Computed values

According to BLYP, Sc3Hf2Ti3N8 (C2/m) (remark: doubtful: it includes the strain energy of another functional's geometry) has a Sc3Hf5N8–Sc3Ti5N8 mixing energy (R-3m endmembers as reference) of 12.57 meV atom⁻¹. At the BLYP level, Sc3HfTi4N8 (C2/m) (remark: doubtful: it includes the strain energy of another functional's geometry) shows a Sc3Hf5N8–Sc3Ti5N8 mixing energy (R-3m endmembers as reference) of 9.279 meV atom⁻¹.